Simulation summary

SrCa2Hg (space group Cmcm) / r²SCAN / ρ: 4.02 g/cm³ / E_coh per atom: 1.93 eV atom⁻¹ / Fermi-level density of states: 1.08 per eV per atom
Na2HgS2 (space group P21/c) / r2SCAN+rVV10 / ρ: 4.51 g/cm³ / energy relative to competing phases: 7 meV per atom / E_coh per atom: 2.74 eV atom⁻¹
TaSeS (space group P3m1) / vdW-DF3-opt2 / ρ: 7.98 g/cm³ / energy relative to competing phases: 24 meV per atom / Fermi-level density of states: 0.53 per eV per atom
NaAgMgTe2 (space group P3m1) / r2SCAN+rVV10 / ρ: 4.90 g/cm³ / energy relative to competing phases: 7 meV per atom / E_coh per atom: 3.01 eV atom⁻¹